First-principles data

CaCdSe2 (P3m1) by r2SCAN+rVV10 → G-modulus 12 GPa, E 34 GPa
tetragonal Ni11Ta49Si12 (P422, No. 89) by r²SCAN → G-modulus 126 GPa, E 320 GPa